DFT results

[HSE06 (partly with r2SCAN force constants) + T-matrix and Boltzmann transport] cubic BN, Na interstitial, charge state +1, free-carrier scattering neglected (remark: the same calculation in r2SCAN missed its lab check on dopants that give free carriers; the defect's scattering is probably a little low): phononic thermal conductivity at 300 K with 1 × 10¹⁷ defects per cubic centimeter = 902 W/m-K, k_L (300 K, defect conc. 1e18 cm⁻³) = 873 W/m-K, lattice heat conductivity for 1 × 10¹⁹ defects per cubic centimeter at 300 K = 694 W/m-K, κ_L at 300 K with 1 × 10²⁰ defects/cm³ = 344 W/m-K, lattice thermal conductivity at 300 K for a defect concentration of 1 × 10²¹ cm⁻³ = 132 W/m-K
[ωB97M-V//ωB97X-D3(BJ)] the gas-phase dissociation AlMe3(thf)⁺ → AlMe2(thf) + CH3⁺, thf: tetrahydrofuran (remark: not checked against measurements): E_diss at 0 K = 5.89 eV
[r²SCAN] low-density amorphous InGaZnO4 (5.53 g/cm³), Zn atom (bonded to 3 O; to 4 O without the defect; 2.13 Å from the defect) at an O vacancy (charge +2; the missing O was bonded to 2 Ga and 3 Zn; nearest metals Zn at 2.1 Å, Ga at 2.2 Å, Zn at 2.4 Å, Zn at 2.4 Å and Ga at 2.8 Å) (remark: such values missed their lab check; a learned potential made the glass; includes a lasting rearrangement of the glass): ⁶⁷Zn NMR quadrupolar coupling parameter C_Q = 48.3 MHz, electric-field-gradient (EFG) asymmetry η = 0.51
[r2SCAN+rVV10] β-Si3N4(0001) with 6.0 NH2 and 6.0 NH per nm², reaction N-H* + Hf(MeCp)2Me(OMe) → N-Hf(MeCp)2(OMe)* + CH4 (first ligand exchange), 1.50 nm² cell (remark: this method missed its lab check on barriers): activation energy from the adsorbed state = 1.56 eV, energy of the transition state above the separated reactants = 0.79 eV, reverse barrier from the adsorbed products = 2.13 eV, overall energy barrier including desorption (largest rise from any state to a later one) = 1.56 eV
[r²SCAN] Σ3 (110)//(114) asymmetric [1-10] tilt grain boundary in cubic diamond Si (remark: not checked against measurements): W_sep (perfect crystal, cleaved on the boundary planes) = 3.55 J/m²
[r²SCAN] amorphous oxide with a metal composition of In:Ga:Zn = 3:1:1, In atom (with a share of the trapped electrons; neighbours O at 2.11, 2.24, 2.27 and 2.31 Å; nearest metal In at 2.85 Å; 1.9 Å from the defect) at an O vacancy (charge 0; the missing O was bonded to 4 In; nearest metals In at 1.9 Å, In at 2.0 Å, In at 2.6 Å, In at 2.6 Å and In at 3.6 Å) (remark: such values missed their lab check, which had only other elements; a learned potential made the glass): indium-115 quadrupolar coupling C_Q = 217 MHz, electric-field-gradient (EFG) asymmetry η = 0.71
[harmonic transition-state theory on r2SCAN+rVV10//rev-vdW-DF2] CH2C(O)N* dissociation into CH2* and NCO* on Cu(111) (remark: the same calculation in rev-vdW-DF2 missed its lab check on barriers): log10 of the forward rate coefficient in s⁻¹ at 200 °C = 5.7, log10 of the forward rate coefficient in s⁻¹ at 300 °C = 7.2, log10 of the forward rate coefficient in s⁻¹ at 400 °C = 8.2, 300 °C reverse rate constant per site at unit coverages, log10(k/s⁻¹) = 2.6
[RPBE//r2SCAN+rVV10] hydroxylated HfO2 (monoclinic) (001), 7.6 bridging OH/nm^2, reaction O-H* + (O)2HfCl2* → (O)3HfCl* + HCl (later ligand exchange; following O-H* + HfCl4 → O-HfCl3* + HCl and then O-H* + O-HfCl3* → (O)2HfCl2* + HCl; the grafted Hf is bonded to three O of the surface; one surface proton has also moved), slab model with a 1.06 nm² lateral cell (remark: r2SCAN+rVV10 missed its lab check on barriers; may be largely strain; the saddle may be that of another motion): E_a = 0.81 eV, reverse activation energy from an intermediate = 0.44 eV, overall energy barrier including desorption (largest rise from any state to a later one) = 0.81 eV